Calculated properties

r2SCAN predicts that monoclinic Ta-Ru-Pd compound Ta$_{2}$RuPd$_{6}$ (C2/m) has an orbital-resolved DOS at E$_{F}$ for Ta 5d (eV⁻¹ per Ta atom) of 0.86, an orbital-resolved DOS at E$_{F}$ for Ru 4d (eV⁻¹ per Ru atom) of 1.22 and an orbital-resolved DOS at E$_{F}$ for Pd 4d (eV⁻¹ per Pd atom) of 0.37. r2SCAN+rVV10 shifted to the HSE06 gap predicts that triclinic C$_{9}$H$_{10}$N$_{2}$S (P$\bar{1}$) has a real part of the refractive index at 589 nm with the electric field 9° off the b axis of 1.63, a refractive index at 589 nm for light polarized at 28° to a of 1.95 and a n at 589 nm along the indicatrix axis 27° from the crystallographic c axis of 2.14. r2SCAN predicts that MnNiIrAl (F-43m) has a Mn magnetic moment of 3.71 μB, a Ni magnetic moment of 0.88 μB and an Ir magnetic moment of 0.43 μB. r2SCAN gives cubic bismuth rhodium sulfide (BiRhS) (P2$_{1}$3) an effective mass of electrons of 0.86 mₑ. r2SCAN+U gives rhombohedral InCrB$_{2}$O$_{6}$ (R$\bar{3}$) an elastic stiffness C11 of 395 GPa, an elastic stiffness C12 of 144 GPa, an elastic stiffness C13 of 123 GPa, an elastic stiffness C33 of 231 GPa, an elastic stiffness C44 of 87.6 GPa and an elastic stiffness C14 of 30.6 GPa. r2SCAN+rVV10 predicts that monoclinic Ba$_{2}$(ClO$_{2}$)$_{4}$·7H$_{2}$O (C2/c) has an elastic stiffness C11 of 49.1 GPa, an elastic stiffness C12 of 21.4 GPa, an elastic stiffness C13 of 18.5 GPa, an elastic stiffness C22 of 52.3 GPa, an elastic stiffness C23 of 26.7 GPa and an elastic stiffness C33 of 51.7 GPa. r2SCAN+rVV10 gives C8H16BrCoN4O5 (P21/m) an effective mass of electrons of 15.00 mₑ. r2SCAN predicts that tetragonal Nb-Mn-Ga compound NbMnGa$_{2}$ (P4/mmm) has a d(log moment)/d(log volume) of 0.66 and a modulus of hydrostatic compression of 130 GPa. r2SCAN+rVV10 predicts that K2CaZnBi2 (Ibam) has an average atomic basin volume of potassium from Bader analysis of 25.4 Å3, an average atomic basin volume of calcium from Bader analysis of 16.5 Å3, an average atomic basin volume of zinc from Bader analysis of 21.1 Å3 and an average atomic basin volume of bismuth from Bader analysis of 60.1 Å3. r2SCAN predicts that cubic Mg-Pd-Cu-Ga compound MgPdCuGa (F$\bar{4}$3m) has a Ga 4p electron count per atom (filled states) of 2.9 and an occupied Ga 4p band center relative to the Fermi level of -3.40 eV. r2SCAN predicts that rhombohedral La-Mg-Al compound La$_{2}$Mg$_{16}$Al (R3m) has an unscreened Drude plasma frequency ħω_p of 2.83 eV, a minimum unscreened ħω_p over polarizations of 2.76 eV, a position of the lowest plasmon resonance of 10.87 eV, a plasmonic figure of merit −ε′/ε″ at 633 nm of 0.96, a solar energy absorption of an opaque layer of 27 % and a daylight transmission at 10 nm thickness of 20 %. HSE06 gives orthorhombic potassium metastannate (K$_{2}$SnO$_{3}$) (Pnma) a calculated band-gap energy of 3.93 eV.